DFT results

When Mg4SnAs4 (Pnma, no. 62) is calculated with r2SCAN+rVV10, the bulk modulus is 54 GPa.
When LiGaAl2O2N2 (Pmc21, no. 26) is calculated with r2SCAN (remark: no self-trapped carrier was found), the hole self-trapping energy is 0.00 eV.
We ran r2SCAN on GdAg15Al7[BO3(OH)](BO4)7 (P1, no. 1) and found that its bulk modulus is 136 GPa.
When La2Hg5Ga3 (Cmmm, no. 65) is calculated with r2SCAN, the net magnetic moment is 0.00 μB per atom.
We ran r2SCAN+rVV10 on Sr2MgCl6 (P-3, no. 147) and found that its volume is 23.4 Å³ per atom.
When the HoScB4(11-24) surface (P6/mmm, no. 191) is calculated with r2SCAN, the surface energy is 2.39 J/m².
When HfB4O8 (Pnma, no. 62) is calculated with HSE06, the theoretical band gap is 5.84 eV.
We ran HSE06 on MgIn10Se10S6 (R-3m, no. 166) and found that its theoretical least direct gap is 0.99 eV.
When Os3IrAl5Si (P4mm, no. 99) is calculated with PBEsol, the formation energy is -0.59 eV per atom.
When CdBeO2 (I-42d, no. 122) is calculated with r2SCAN, the formation energy is -2.01 eV per atom.
When the ScTa3C3(310) surface (I4132, no. 214) is calculated with PBEsol, the surface energy is 2.89 J/m².
We ran HSE06 on Na3GaSiO5 (Pna21, no. 33) and found that its theoretical band gap is 5.10 eV.